Simulation summary

r²SCAN run on Co5FeTi6 in Cmmm, #65 finished: site moments (Fe) = 1.46 μB
r²SCAN+rVV10 run on Br6CuRb2Sc in Fm-3m, #225 finished: electron density of states mass = 15 m_e, effective density of conduction states at 300 K = 1.5e+21 per cm³, distance to the next conduction band = 0.00 eV, hole mass = 1.6 m_e, hole density of states mass = 10 m_e, effective density of valence states at 300 K = 8.2e+20 per cm³
r²SCAN+rVV10 run on AgAuBa2P2 in P-6m2, #187 finished: mean Bader charge (Ba) = 1.35 e, mean Bader charge (Ag) = -0.15 e, mean Bader charge (Au) = -0.54 e, mean Bader charge (P) = -1.01 e
r²SCAN run on Cu8GeZn2 in C2/m, #12 finished: shear modulus = 46.2 GPa, Young's modulus = 125 GPa, Poisson ratio = 0.36, density = 8.87 g/cm³, hydrostatic bulk modulus = 146 GPa, universal anisotropy index = 2.9
r²SCAN run on AgLa2Pt in P4/mmm, #123 finished: electrons per atom (filled shells, La 5d) = 2.2, band centre from the Fermi level (filled shells, La 5d) = -2.34 eV, electrons per atom (filled shells, La 4f) = 0.2, band centre from the Fermi level (filled shells, La 4f) = -2.08 eV, electrons per atom (filled shells, Pt 5d) = 8.9, band centre from the Fermi level (filled shells, Pt 5d) = -3.38 eV
r²SCAN run on O7Sr3TiV in I4mm, #107 finished: mean spins with what they induce (V) = 0.87 μB
r²SCAN run on AlRh3 in P63/mmc, #194 finished: reflectance (450 nm) = 59 %, reflectance (550 nm) = 68 %, reflectance (633 nm) = 70 %, reflectance (650 nm) = 70 %
r²SCAN run on CoGe2MnYb in I-4m2, #119 finished: nearest neighbours (Co–Ge) = 2.41 Å, nearest neighbours (Mn–Ge) = 2.41 Å, nearest neighbours (Yb–Ge) = 3.10 Å